DFT results

AlN(0001) with 3/4 ML NH$_2$ and 1/4 ML NH$_3$ on the top-layer Al atoms, (dimethylamino)trimethylsilane adsorbed, 1.00 nm² supercell, gas pressure 10 Pa; transition-state theory on rev-vdW-DF2//r2SCAN+rVV10 (remark: not checked against measurements; the polar slab has an unscreened field); lg θ$_{eq}$ for molecular adsorption at 250 °C, with no reactions considered -8.8
amorphous SiO$_2$ with 4.1 OH per 100 Å² of surface, tricarbonyl(trimethylenemethane)ruthenium adsorbed on a full inhibitor layer of benzotriazole (bound by benzotriazole + OH* → C6H4N3* + H2O; 2.1 per nm²), less one molecule per cell,, 1.45 nm² supercell, gas pressure 10 Pa; transition-state theory on optB88-vdW//r2SCAN+rVV10 (remark: not checked against measurements; one patch of a glass that a learned potential made; the reference layer relaxed to a lower form; the slab has a lower form; with estimated vibrations); lg θ$_{eq}$ for molecular adsorption at 250 °C, with no reactions considered -5.4
pristine Mo(110), MoCl5 adsorbed on a full inhibitor layer of benzotriazole (bound by benzotriazole → C6H5N3*; 2.0 per nm²), 1.54 nm² supercell, gas pressure 10 Pa; transition-state theory on rev-vdW-DF2//r2SCAN+rVV10 (remark: not checked against measurements; the inhibitors move aside, over an unknown barrier; with estimated vibrations); lg θ$_{eq}$ for molecular adsorption at 400 °C, with no reactions considered 0.0
pristine W(110), SiH3(NSi2H6) adsorbed on a full inhibitor layer of (dimethylamino)trimethylsilane (bound by SiMe3(NMe2) → SiC5H14N* + ½ H2; 2.0 per nm²), less one molecule per cell,, 1.48 nm² supercell, gas pressure 10 Pa; transition-state theory on rev-vdW-DF2//r2SCAN+rVV10 (remark: not checked against measurements; with estimated vibrations); lg θ$_{eq}$ for molecular adsorption at 250 °C, with no reactions considered 0.0
pristine Cu(111), tricarbonyl(trimethylenemethane)ruthenium adsorbed on a full inhibitor layer of CF3COOH (bound by CF3COOH → C2O2F3* + ½ H2; 6.1 per nm²), less one molecule per cell,, 1.48 nm² supercell, gas pressure 10 Pa; transition-state theory on optB88-vdW//r2SCAN+rVV10 (remark: not checked against measurements; with estimated vibrations); lg θ$_{eq}$ for molecular adsorption at 250 °C, with no reactions considered -6.3
pristine Ru(0001), MoCl5 adsorbed on a full inhibitor layer of aniline (bound by aniline → C6H6N* + ½ H2; 1.9 per nm²), less one molecule per cell,, 1.57 nm² supercell, gas pressure 10 Pa; transition-state theory on optB88-vdW//r2SCAN+rVV10 (remark: not checked against measurements; with estimated vibrations); lg θ$_{eq}$ for molecular adsorption at 400 °C, with no reactions considered 0.0
NH$_2$/NH-terminated amorphous Si$_3$N$_4$ (4.3 NH$_2$/nm², 4.3 NH/nm²), MoCl5 adsorbed on a full inhibitor layer of butanoic acid (bound by nPrCOOH + NH2* → C4H7O2* + NH3; 4.3 per nm²), 1.16 nm² supercell, gas pressure 10 Pa; transition-state theory on r2SCAN+rVV10 (remark: not checked against measurements; its electronic state is in doubt; one patch of a glass that a learned potential made; the slab has a lower form; with estimated vibrations); lg θ$_{eq}$ for molecular adsorption at 400 °C, with no reactions considered -8.6
clean (100)-oriented TiN surface, bis(ethylcyclopentadienyl)ruthenium adsorbed on a full inhibitor layer of trimethoxy(phenyl)silane (bound by SiPh(OMe)3 → SiC8H11O2* + CH3O*; 1.1 per nm²), less one molecule per cell,, 1.78 nm² supercell, gas pressure 10 Pa; transition-state theory on optB88-vdW//r2SCAN+rVV10 (remark: not checked against measurements; with estimated vibrations); lg θ$_{eq}$ for molecular adsorption at 250 °C, with no reactions considered -2.1
amorphous Al$_2$O$_3$ with 7.2 OH per 100 Å² of surface, MoO2Br2 adsorbed on a full inhibitor layer of bis(dimethylamino)dimethylsilane (bound by SiMe2(NMe2)2 + H* → SiC4H12N* + C2H7N; 1.8 per nm²), less one molecule per cell,, 1.11 nm² supercell, gas pressure 10 Pa; transition-state theory on HSE06-D3(BJ)//r2SCAN+rVV10 (remark: not checked against measurements; one patch of a glass that a learned potential made; the slab has a lower form; with estimated vibrations); lg θ$_{eq}$ for molecular adsorption at 400 °C, with no reactions considered -1.7
amorphous TiO$_2$ with 4.1 OH per 100 Å² of surface, tricarbonyl(1,3-cyclohexadiene)ruthenium adsorbed, 1.46 nm² supercell, gas pressure 10 Pa; transition-state theory on ωB97M-V//r2SCAN+rVV10 (remark: not checked against measurements; one patch of a glass that a learned potential made); lg θ$_{eq}$ for molecular adsorption at 250 °C, with no reactions considered -5.7
amorphous HfO2 with 6.7 OH per nm², methoxo(methyl)bis(methylcyclopentadienyl)hafnium adsorbed on a full inhibitor layer of acetylacetone (enol) (bound by Hacac + OH* → C5H7O2* + H2O; 3.3 per nm²), 1.19 nm² cell, gas at 10 Pa; transition-state theory on r2SCAN+rVV10 (remark: not checked against measurements; one patch of a glass that a learned potential made; with estimated vibrations); lg θ$_{eq}$ for molecular adsorption at 250 °C, with no reactions considered -8.6
hydroxylated monoclinic ZrO2(-111), with 4.5 bridging OH per nm², tetrakis(dimethylamido)hafnium adsorbed on a full inhibitor layer of trimethoxy(propyl)silane (bound by Si(nPr)(OMe)3 + H* → SiC5H13O2* + CH4O; 2.3 per nm²), 1.33 nm² cell, gas at 10 Pa; transition-state theory on optB88-vdW//r2SCAN+rVV10 (remark: not checked against measurements; with estimated vibrations); lg θ$_{eq}$ for molecular adsorption at 250 °C, with no reactions considered -8.4